Relaxed structures from a DFT study of MeOH adsorbed on fluorinated hexagonal La2O3(0001), with 15.0 F per nm²

They can include metastable forms and reference structures, such as a clean host or a free molecule. Learned potentials proposed many of the starting structures, and made any amorphous part.

A slab (CF18H4La36O46), relaxed in r2SCAN+rVV10 with the first 45 atoms held:
105
Lattice="11.7859 0 0 -5.893 10.2069 0 0 0 28" pbc="T T F"
O 1.963 1.134 5
O 5.891 1.134 5
O 9.82 1.134 5
O -0.001 4.536 5
O 3.927 4.536 5
O 7.856 4.536 5
O -1.966 7.938 5
O 1.963 7.938 5
O 5.891 7.938 5
La -0.001 2.267 5.603
La 3.928 2.267 5.603
La 7.856 2.267 5.603
La -1.965 5.67 5.603
La 1.963 5.67 5.603
La 5.892 5.67 5.603
La -3.93 9.072 5.603
La -0.001 9.072 5.603
La 3.928 9.072 5.603
O 3.926 0 7.106
O 7.855 0 7.106
O 11.784 0 7.106
O 1.962 3.402 7.106
O 5.891 3.402 7.106
O 9.82 3.402 7.106
O -0.002 6.805 7.106
O 3.926 6.805 7.106
O 7.855 6.805 7.106
La 1.96 1.131 8.585
La 5.888 1.131 8.585
La 9.817 1.131 8.585
La -0.005 4.533 8.585
La 3.924 4.533 8.585
La 7.853 4.533 8.585
La -1.969 7.936 8.585
La 1.96 7.936 8.585
La 5.888 7.936 8.585
O -0.004 2.265 9.241
O 3.924 2.265 9.241
O 7.853 2.265 9.241
O -1.968 5.668 9.241
O 1.96 5.668 9.241
O 5.889 5.668 9.241
O -3.933 9.07 9.241
O -0.004 9.07 9.241
O 3.924 9.07 9.241
O 2.004 1.13 10.948
O -2.008 7.89 10.978
O 5.864 7.987 10.953
O 9.715 1.046 11.093
O 5.889 1.257 11.096
O 7.934 4.471 11.145
O -0.013 4.549 11.173
O 3.966 4.527 11.175
O 1.972 7.928 11.161
La 7.874 2.233 11.722
La 3.824 2.259 11.689
La -1.921 5.732 11.709
La 5.973 5.8 11.719
La 3.948 8.986 11.688
La -3.94 9.097 11.693
La 0.018 2.149 11.789
La 1.972 5.651 11.777
La -0.1 9.109 11.761
O 1.778 2.972 13.202
O 4.448 6.801 13.231
O -0.303 7.186 13.232
O -4.082 7.255 13.334
O -2.233 9.921 13.344
O -5.474 10.168 13.364
O -1.3 2.75 13.658
F 6.214 4.45 13.731
O 1.007 9.955 13.662
F 4.428 2.436 14.088
F 3.66 9.392 14.112
F 7.772 2.415 14.19
F -2.223 5.348 14.236
O 1.967 5.71 14.179
La -2.114 7.851 14.604
La 5.803 8.204 14.72
La 2.212 1.16 14.76
La 0.197 4.254 14.823
La 4.031 4.948 14.936
La 1.604 7.949 14.88
La 6.048 1.028 15.413
La 9.858 1.306 15.387
La 7.809 4.413 15.623
F -3.904 9.05 15.712
F 0.28 2.052 15.897
F 2.383 3.572 15.908
F 3.668 7.097 15.941
F -0.383 8.935 15.932
F 6.232 6.125 15.954
F -0.189 6.323 16.041
F 5.671 3.495 16.18
F 2.102 9.966 16.214
F 3.925 0.891 16.34
F -1.774 3.705 16.302
F 5.184 9.796 16.342
F 7.903 2.277 16.67
H -1.692 6.199 16.852
O -2.663 6.385 16.863
C -2.994 7.195 18.014
H -4.058 7.41 17.955
H -2.437 8.133 17.986
H -2.768 6.648 18.929

A slab (CF18H4La36O46), relaxed in r2SCAN+rVV10 with the first 45 atoms held:
105
Lattice="11.7859 0 0 -5.893 10.2069 0 0 0 28" pbc="T T F"
O 1.963 1.134 5
O 5.891 1.134 5
O 9.82 1.134 5
O -0.001 4.536 5
O 3.927 4.536 5
O 7.856 4.536 5
O -1.966 7.938 5
O 1.963 7.938 5
O 5.891 7.938 5
La -0.001 2.267 5.603
La 3.928 2.267 5.603
La 7.856 2.267 5.603
La -1.965 5.67 5.603
La 1.963 5.67 5.603
La 5.892 5.67 5.603
La -3.93 9.072 5.603
La -0.001 9.072 5.603
La 3.928 9.072 5.603
O 3.926 0 7.106
O 7.855 0 7.106
O 11.784 0 7.106
O 1.962 3.402 7.106
O 5.891 3.402 7.106
O 9.82 3.402 7.106
O -0.002 6.805 7.106
O 3.926 6.805 7.106
O 7.855 6.805 7.106
La 1.96 1.131 8.585
La 5.888 1.131 8.585
La 9.817 1.131 8.585
La -0.005 4.533 8.585
La 3.924 4.533 8.585
La 7.853 4.533 8.585
La -1.969 7.936 8.585
La 1.96 7.936 8.585
La 5.888 7.936 8.585
O -0.004 2.265 9.241
O 3.924 2.265 9.241
O 7.853 2.265 9.241
O -1.968 5.668 9.241
O 1.96 5.668 9.241
O 5.889 5.668 9.241
O -3.933 9.07 9.241
O -0.004 9.07 9.241
O 3.924 9.07 9.241
O 2.007 1.103 10.956
O -2.034 7.897 10.976
O 5.875 7.995 10.976
O 9.707 1.04 11.111
O 5.89 1.281 11.118
O 3.964 4.525 11.146
O 7.941 4.478 11.148
O -0.013 4.567 11.12
O 1.981 7.909 11.13
La 0.023 2.175 11.749
La 7.882 2.246 11.74
La 3.817 2.258 11.672
La 1.967 5.638 11.744
La -1.913 5.74 11.722
La 5.97 5.787 11.714
La 3.938 8.983 11.694
La -3.93 9.088 11.731
La -0.102 9.099 11.745
O 1.746 3.012 13.181
O -0.301 7.221 13.222
O 4.458 6.736 13.256
O -4.071 7.227 13.387
O -2.137 10.018 13.374
O -5.582 10.204 13.391
O -1.304 2.854 13.541
O 1.17 9.947 13.524
F 6.186 4.345 13.666
F 4.318 2.551 14.079
O 1.938 5.705 14.143
F -2.123 5.35 14.227
F 3.66 9.214 14.157
F 7.834 2.398 14.303
La 2.175 1.196 14.76
La 0.158 4.294 14.827
La -2.078 7.807 14.768
La 1.604 7.907 14.842
La 5.834 8.139 14.768
La 3.978 4.926 14.896
La 5.92 1.006 15.116
La 9.945 1.22 15.119
La 7.798 4.552 15.572
F -3.914 9.14 15.637
F 0.237 2.098 15.86
F 2.333 3.588 15.927
F 5.932 5.995 15.904
F -0.125 6.404 15.92
F -0.277 8.996 15.891
F 3.549 7.068 15.977
F 7.954 0.349 16.191
F 5.933 3.228 16.18
F 3.905 0.917 16.288
F 9.702 3.37 16.266
F 5.188 9.773 16.31
F -3.163 6.548 16.459
O 7.514 4.79 18.121
H 7.9 5.671 18.216
H 5.593 5.497 18.533
H 5.855 3.744 18.658
C 6.287 4.72 18.86
H 6.485 4.822 19.928

A slab (CF18H4La36O46), relaxed in r2SCAN+rVV10 with the first 45 atoms held:
105
Lattice="11.7859 0 0 -5.893 10.2069 0 0 0 28" pbc="T T F"
O 1.963 1.134 5
O 5.891 1.134 5
O 9.82 1.134 5
O -0.001 4.536 5
O 3.927 4.536 5
O 7.856 4.536 5
O -1.966 7.938 5
O 1.963 7.938 5
O 5.891 7.938 5
La -0.001 2.267 5.603
La 3.928 2.267 5.603
La 7.856 2.267 5.603
La -1.965 5.67 5.603
La 1.963 5.67 5.603
La 5.892 5.67 5.603
La -3.93 9.072 5.603
La -0.001 9.072 5.603
La 3.928 9.072 5.603
O 3.926 0 7.106
O 7.855 0 7.106
O 11.784 0 7.106
O 1.962 3.402 7.106
O 5.891 3.402 7.106
O 9.82 3.402 7.106
O -0.002 6.805 7.106
O 3.926 6.805 7.106
O 7.855 6.805 7.106
La 1.96 1.131 8.585
La 5.888 1.131 8.585
La 9.817 1.131 8.585
La -0.005 4.533 8.585
La 3.924 4.533 8.585
La 7.853 4.533 8.585
La -1.969 7.936 8.585
La 1.96 7.936 8.585
La 5.888 7.936 8.585
O -0.004 2.265 9.241
O 3.924 2.265 9.241
O 7.853 2.265 9.241
O -1.968 5.668 9.241
O 1.96 5.668 9.241
O 5.889 5.668 9.241
O -3.933 9.07 9.241
O -0.004 9.07 9.241
O 3.924 9.07 9.241
O 2.006 1.102 10.956
O -2.034 7.899 10.976
O 5.875 7.994 10.975
O 9.708 1.039 11.11
O 5.891 1.283 11.119
O 3.964 4.525 11.148
O 7.941 4.478 11.15
O -0.014 4.567 11.118
O 1.982 7.909 11.13
La 0.023 2.175 11.748
La 7.884 2.246 11.742
La 3.817 2.257 11.671
La 1.965 5.638 11.742
La -1.914 5.742 11.72
La 5.971 5.787 11.716
La 3.939 8.983 11.697
La -3.932 9.088 11.732
La -0.101 9.101 11.743
O 1.745 3.013 13.18
O -0.3 7.226 13.22
O 4.46 6.739 13.258
O -4.073 7.227 13.386
O -2.133 10.023 13.373
O -5.581 10.201 13.391
O -1.307 2.85 13.539
O 1.177 9.952 13.52
F 6.186 4.352 13.677
F 4.319 2.556 14.078
O 1.934 5.706 14.141
F -2.116 5.351 14.219
F 3.663 9.214 14.16
F 7.829 2.406 14.309
La 2.174 1.198 14.759
La 0.155 4.293 14.828
La -2.078 7.811 14.766
La 1.603 7.908 14.838
La 5.837 8.135 14.778
La 3.973 4.929 14.89
La 5.918 1.007 15.108
La 9.942 1.221 15.121
La 7.807 4.568 15.573
F -3.913 9.146 15.634
F 0.236 2.095 15.859
F 2.33 3.591 15.927
F 5.917 5.984 15.921
F -0.131 6.405 15.918
F -0.275 8.999 15.887
F 3.543 7.071 15.975
F 7.949 0.362 16.195
F 5.912 3.222 16.208
F 3.906 0.919 16.286
F 9.716 3.383 16.257
F 5.186 9.774 16.312
F -3.196 6.552 16.424
H 6.479 4 18.103
O 7.334 4.447 18.095
H 6.546 6.282 18.705
H 8.288 6.039 18.926
C 7.314 5.564 18.997
H 7.143 5.218 20.017

A slab (CF18H4La36O46), relaxed in r2SCAN+rVV10 with the first 45 atoms held:
105
Lattice="11.7859 0 0 -5.893 10.2069 0 0 0 28" pbc="T T F"
O 1.963 1.134 5
O 5.891 1.134 5
O 9.82 1.134 5
O -0.001 4.536 5
O 3.927 4.536 5
O 7.856 4.536 5
O -1.966 7.938 5
O 1.963 7.938 5
O 5.891 7.938 5
La -0.001 2.267 5.603
La 3.928 2.267 5.603
La 7.856 2.267 5.603
La -1.965 5.67 5.603
La 1.963 5.67 5.603
La 5.892 5.67 5.603
La -3.93 9.072 5.603
La -0.001 9.072 5.603
La 3.928 9.072 5.603
O 3.926 0 7.106
O 7.855 0 7.106
O 11.784 0 7.106
O 1.962 3.402 7.106
O 5.891 3.402 7.106
O 9.82 3.402 7.106
O -0.002 6.805 7.106
O 3.926 6.805 7.106
O 7.855 6.805 7.106
La 1.96 1.131 8.585
La 5.888 1.131 8.585
La 9.817 1.131 8.585
La -0.005 4.533 8.585
La 3.924 4.533 8.585
La 7.853 4.533 8.585
La -1.969 7.936 8.585
La 1.96 7.936 8.585
La 5.888 7.936 8.585
O -0.004 2.265 9.241
O 3.924 2.265 9.241
O 7.853 2.265 9.241
O -1.968 5.668 9.241
O 1.96 5.668 9.241
O 5.889 5.668 9.241
O -3.933 9.07 9.241
O -0.004 9.07 9.241
O 3.924 9.07 9.241
O 2.006 1.099 10.951
O -2.025 7.901 10.978
O 5.875 7.993 10.974
O 9.705 1.036 11.106
O 5.891 1.281 11.121
O 3.967 4.524 11.142
O 7.937 4.485 11.148
O -0.015 4.569 11.12
O 1.978 7.91 11.145
La 0.02 2.169 11.74
La 3.814 2.255 11.667
La 7.888 2.252 11.736
La 1.972 5.631 11.738
La -1.916 5.742 11.724
La 5.964 5.791 11.722
La 3.942 8.983 11.704
La -3.932 9.085 11.735
La -0.1 9.108 11.748
O 1.733 2.993 13.174
O -0.3 7.233 13.232
O 4.446 6.754 13.258
O -4.072 7.251 13.396
O -2.131 10.024 13.375
O -5.597 10.195 13.38
O -1.325 2.854 13.516
O 1.189 9.97 13.542
F 6.176 4.39 13.696
F 4.309 2.562 14.062
O 1.931 5.678 14.131
F -2.143 5.356 14.218
F 3.64 9.219 14.18
F 7.81 2.457 14.279
La 2.168 1.198 14.754
La 0.139 4.284 14.817
La -2.087 7.814 14.787
La 1.589 7.864 14.8
La 5.822 8.148 14.787
La 3.983 4.922 14.923
La 5.909 1.026 15.097
La 9.915 1.241 15.1
La 7.794 4.566 15.611
F -3.927 9.15 15.644
F 0.222 2.081 15.839
F 2.319 3.574 15.92
F 5.93 6.008 15.929
F -0.135 6.398 15.913
F -0.233 9.008 15.884
F 3.522 7.061 15.976
F 5.806 3.284 16.17
F 9.782 3.435 16.226
F 7.918 0.703 16.329
F 3.905 0.905 16.28
F 5.14 9.792 16.31
F -3.18 6.533 16.445
O 7.577 3.788 18.038
H 6.753 3.285 18.054
H 8.734 2.196 18.73
H 9.433 3.823 18.864
C 8.523 3.24 18.967
H 8.143 3.329 19.985

A slab (CF18H4La36O46), relaxed in r2SCAN+rVV10 with the first 45 atoms held:
105
Lattice="11.7859 0 0 -5.893 10.2069 0 0 0 28" pbc="T T F"
O 1.963 1.134 5
O 5.891 1.134 5
O 9.82 1.134 5
O -0.001 4.536 5
O 3.927 4.536 5
O 7.856 4.536 5
O -1.966 7.938 5
O 1.963 7.938 5
O 5.891 7.938 5
La -0.001 2.267 5.603
La 3.928 2.267 5.603
La 7.856 2.267 5.603
La -1.965 5.67 5.603
La 1.963 5.67 5.603
La 5.892 5.67 5.603
La -3.93 9.072 5.603
La -0.001 9.072 5.603
La 3.928 9.072 5.603
O 3.926 0 7.106
O 7.855 0 7.106
O 11.784 0 7.106
O 1.962 3.402 7.106
O 5.891 3.402 7.106
O 9.82 3.402 7.106
O -0.002 6.805 7.106
O 3.926 6.805 7.106
O 7.855 6.805 7.106
La 1.96 1.131 8.585
La 5.888 1.131 8.585
La 9.817 1.131 8.585
La -0.005 4.533 8.585
La 3.924 4.533 8.585
La 7.853 4.533 8.585
La -1.969 7.936 8.585
La 1.96 7.936 8.585
La 5.888 7.936 8.585
O -0.004 2.265 9.241
O 3.924 2.265 9.241
O 7.853 2.265 9.241
O -1.968 5.668 9.241
O 1.96 5.668 9.241
O 5.889 5.668 9.241
O -3.933 9.07 9.241
O -0.004 9.07 9.241
O 3.924 9.07 9.241
O 2.003 1.1 10.963
O -2.037 7.901 10.973
O 5.877 7.996 10.975
O 9.712 1.042 11.114
O 5.887 1.278 11.116
O 3.959 4.522 11.142
O 7.949 4.474 11.146
O -0.008 4.566 11.119
O 1.982 7.91 11.13
La 7.875 2.243 11.728
La 3.816 2.258 11.678
La -1.908 5.748 11.715
La 5.973 5.783 11.703
La 3.94 8.982 11.69
La -3.931 9.085 11.737
La 0.026 2.182 11.754
La 1.969 5.642 11.753
La -0.104 9.097 11.754
O 1.758 3.023 13.182
O 4.467 6.714 13.244
O -0.306 7.226 13.224
O -4.07 7.173 13.386
O -2.166 10.005 13.37
O -5.585 10.194 13.414
O -1.277 2.848 13.569
F 6.177 4.281 13.614
O 1.138 9.932 13.551
F 4.322 2.535 14.1
F 3.654 9.214 14.135
F -2.075 5.339 14.2
O 1.939 5.716 14.165
F 7.854 2.365 14.274
La 2.176 1.182 14.764
La -2.078 7.8 14.781
La 5.825 8.114 14.773
La 0.177 4.287 14.851
La 3.971 4.917 14.884
La 1.597 7.924 14.88
La 9.954 1.208 15.129
La 5.93 1.01 15.154
La 7.814 4.566 15.448
F -3.931 9.126 15.633
F 0.233 2.073 15.885
F 2.333 3.579 15.925
F 5.942 5.941 15.867
F -0.138 6.405 15.92
F 3.624 7.107 15.916
F -0.304 9 15.905
F 7.972 0.284 16.166
F 6.048 3.219 16.203
F 3.9 0.91 16.285
F 9.632 3.356 16.275
F -3.202 6.483 16.4
F 5.097 9.697 16.352
H 1.48 8.724 17.786
H 3.84 8.84 17.756
H 2.225 7.098 17.981
C 2.147 8.107 18.407
O 3.403 8.711 18.606
H 1.671 8.016 19.384

A slab (F18La36O45), relaxed in r2SCAN+rVV10 with the first 45 atoms held:
99
Lattice="11.7859 0 0 -5.893 10.2069 0 0 0 28" pbc="T T F"
O 1.963 1.134 5
O 5.891 1.134 5
O 9.82 1.134 5
O -0.001 4.536 5
O 3.927 4.536 5
O 7.856 4.536 5
O -1.966 7.938 5
O 1.963 7.938 5
O 5.891 7.938 5
La -0.001 2.267 5.603
La 3.928 2.267 5.603
La 7.856 2.267 5.603
La -1.965 5.67 5.603
La 1.963 5.67 5.603
La 5.892 5.67 5.603
La -3.93 9.072 5.603
La -0.001 9.072 5.603
La 3.928 9.072 5.603
O 3.926 0 7.106
O 7.855 0 7.106
O 11.784 0 7.106
O 1.962 3.402 7.106
O 5.891 3.402 7.106
O 9.82 3.402 7.106
O -0.002 6.805 7.106
O 3.926 6.805 7.106
O 7.855 6.805 7.106
La 1.96 1.131 8.585
La 5.888 1.131 8.585
La 9.817 1.131 8.585
La -0.005 4.533 8.585
La 3.924 4.533 8.585
La 7.853 4.533 8.585
La -1.969 7.936 8.585
La 1.96 7.936 8.585
La 5.888 7.936 8.585
O -0.004 2.265 9.241
O 3.924 2.265 9.241
O 7.853 2.265 9.241
O -1.968 5.668 9.241
O 1.96 5.668 9.241
O 5.889 5.668 9.241
O -3.933 9.07 9.241
O -0.004 9.07 9.241
O 3.924 9.07 9.241
O 2.004 1.13 10.956
O -2.009 7.894 10.962
O 5.866 7.993 10.957
O 9.721 1.044 11.1
O 5.888 1.254 11.099
O 7.933 4.47 11.142
O -0.02 4.542 11.167
O 3.961 4.528 11.176
O 1.978 7.923 11.155
La 7.873 2.234 11.702
La 3.822 2.264 11.689
La -1.924 5.743 11.715
La 5.976 5.8 11.71
La 3.948 8.983 11.69
La -3.929 9.092 11.702
La 0.02 2.158 11.804
La 1.955 5.648 11.773
La -0.099 9.099 11.759
O 1.783 2.967 13.21
O 4.471 6.785 13.242
O -0.324 7.157 13.18
O -4.056 7.248 13.319
O -2.203 9.875 13.372
O -5.452 10.173 13.39
O -1.31 2.773 13.682
F 6.21 4.391 13.691
O 1.013 9.899 13.673
F 4.421 2.404 14.087
F 3.69 9.378 14.116
F 7.762 2.353 14.169
O 1.976 5.701 14.172
F -2.248 5.374 14.293
La -2.058 7.85 14.634
La 5.837 8.178 14.726
La 2.2 1.151 14.775
La 0.183 4.278 14.865
La 4.023 4.923 14.91
La 1.629 7.932 14.902
La 6.039 0.99 15.41
La 9.879 1.278 15.393
La 7.795 4.317 15.56
F -3.868 9.006 15.719
F 0.274 2.069 15.918
F 2.377 3.577 15.912
F 6.366 6.107 15.937
F -0.173 6.404 15.901
F 3.721 7.062 15.938
F -0.356 8.949 15.957
F 5.665 3.476 16.157
F 2.137 9.944 16.209
F 3.918 0.89 16.334
F -1.82 3.724 16.328
F 5.23 9.792 16.33
F 7.89 2.233 16.653
